Q: What does r2SCAN give for an H atom (neighbours Ga at 1.53 Å (which has 3 O), Zn at 2.08 Å (3 O); nearest O at 2.12 and 2.71 Å) at an O vacancy with one H 3.9 Å away (charge 0; as H on metal; the missing O was bonded to 1 In, 2 Ga and 1 Zn; the metals nearest to the vacant site are In at 2.0 Å, Zn at 2.3 Å, Zn at 2.4 Å, In at 2.6 Å and Zn at 3.5 Å) in low-density a-InGaZnO4 (ρ = 5.24 g/cm³) (remark: not checked against measurements; a learned potential made the glass; it may ionize in a larger cell; this form is never the stable one in HSE06)?
A: The one-third of the trace of the ¹H hyperfine tensor is 11.5 MHz, the smallest-magnitude eigenvalue of the ¹H hyperfine matrix is 10.0 MHz, the A_mid(¹H) (hyperfine principal value of intermediate magnitude) is 10.7 MHz and the principal value of A(¹H) with the largest magnitude is 13.8 MHz.

Task: estimate the r2SCAN result for an O atom (bonded to 3 In and 1 Ga; 3.28 Å from the defect) at an O vacancy (charge +2; the missing O was bonded to 2 In and 1 Zn; nearest metals Zn at 2.2 Å, In at 2.3 Å, In at 2.9 Å, Ga at 3.0 Å and In at 3.6 Å) in amorphous phase of In-Ga-Zn-O with 10:1:1 cation stoichiometry (remark: such values missed their lab check; a learned potential made the glass).
Answer: ¹⁷O quadrupole coupling constant (C_Q) 2.57 MHz and electric field gradient asymmetry parameter 0.57